Computed values

Crystal & System & Method & Result \\
\hline
[ZrCl2(OH)3(H2O)]⁻(aq) & singlet with an octahedral ligand arrangement & B3LYP-D4/C-PCM with no outer waters & shortest Zr–Cl bond length 2.588 angstrom; longest Zr–Cl bond length 2.604 angstrom; minimum zirconium–oxygen bond length to an OH ligand 2.004 angstrom; longest Zr–O(hydroxo) distance 2.026 angstrom; Zr–O distance to the aqua ligand 2.359 angstrom \\
aqueous [ZrCl2(OH)2(H2O)2] & distorted octahedral, singlet & B3LYP-D4/C-PCM with no outer waters & shortest Zr–Cl bond length 2.476 angstrom; longest Zr–Cl bond length 2.535 angstrom; minimum zirconium–oxygen bond length to an OH ligand 1.945 angstrom; longest Zr–O(hydroxo) distance 1.976 angstrom; shortest Zr–Ow bond distance 2.304 angstrom; maximum Zr–O distance to coordinated water 2.324 angstrom \\